DFT results

1. LiNa2CuO2 (space group I4/mmm, No. 139): PBEsol ε(0) 8.5
2. Be2ZnSSe2 (space group Cmc21): r2SCAN ε(0) 8.0
3. ordered Mg0.75Hg0.25S (space group P-43m, No. 215): PBEsol+D4 ε(0) 8.6
4. monoclinic Y2O3 (space group C2/m), +1.12% shear strain between [100] and [010]: r2SCAN ε(0) 20.6 [lab value: unstrained Y2O3 (Ia-3): static permittivity 15 (approximate value)]